{"compound": "BiSb3As4Se4", "space_group": "Cm", "method": "MACE-MPA-0 (machine-learned potential)", "remark": "doubtful: it includes the strain energy of another functional's geometry", "BiAsSe–SbAsSe mixing energy (C2/m endmembers as reference) [meV/atom]": 0.494}